Calculated properties

CdSiP2 (space group I-42d, #122), nickel dopant on a cadmium site (Ni_Cd), 1 in every 10 substituted by DFT (r2SCAN) → a-axis lattice constant 5.660 Å, c 10.37 Å, ⟨d⟩ from the doped site to its 4 NNs 2.269 Å, atomic volume change ΔΩ/Ω0 -2.276 %
FeCo2Ga (space group Fm-3m), Ir substituting for Ga, 1 in 8 by DFT (r2SCAN) → a-axis lattice constant 5.705 Å, ⟨d⟩ from the doped site to its 8 NNs 2.465 Å, atomic volume change ΔΩ/Ω0 1.798 %